DFT results

With DFT (r2SCAN), we obtain for a neutral Hf vacancy in Hf2Zr5C7 [R-3m] (42-atom cell, from the pure elements) a formation energy of 9.87 eV.

Calculations on a neutral Ga self-interstitial (Ga(i)) in Sr2IrGa2 [C2/m, no. 12] (relative to the pure elements, supercell of 30 atoms) with rev-vdW-DF2 (remark: doubtful: it includes the strain energy of another functional's geometry) yield a formation energy of 0.59 eV.

Calculations on neutral interstitial H (H(i)) in InSb2O4Br [P4/mmm, no. 123] (relative to the pure elements, supercell of 32 atoms) with DFT (PBEsol) yield a formation energy of 1.44 eV.

With r2SCAN+rVV10, we obtain for a neutral Na vacancy in NaMnCl3 [R-3] (30-atom cell, from the pure elements) a formation energy of 4.00 eV.